Computed values

[ωB97X-D3(BJ)] gaseous CoF(iPr-amd)⁺, quintet, cation of: (N,N'-diisopropylacetamidinato)fluorocobalt (remark: a ground state's spin is unsure): d(Co–F) = 1.741 Å, centre-to-ligand Co–N distance = 2.038 Å, F–Co–N interatomic angle = 143 deg, N–Co–N angle = 64 deg